At the PBEsol level, the band of the skeletal bend at CH bonded to two C and Hf (mixed with the skeletal bend at Hf bonded to five C and three N; bend of CH bonded to two C and Hf; the higher in wavenumber of 2 such; 2 modes per cell) at the reacting site after the step N-H* + HfCp(NMe2)3 → N-Hf(C5H5)(NMe2)2* + HNMe2 on β-Si3N4(0001) with 6.0 NH2/nm² and 6.0 NH/nm² (cell area 1.5 nm²) (remark: such values missed their lab check in r2SCAN+rVV10; the product may have lower forms) shows a harmonic vibrational frequency (intensity-weighted average) of 829 cm⁻¹.
At the optB88-vdW on rev-vdW-DF2 geometries level, an ordered monolayer of the phosphonic acid C2H7O3P (R-PO(OH)2 → RPO3H* + ½ H2, R = ethyl) on bare Cu(111) (4.55 molecules per nm², 1 per cell) (remark: not checked against measurements; noisy by about 0.05 eV) shows a Φ_bare of 5.07 eV.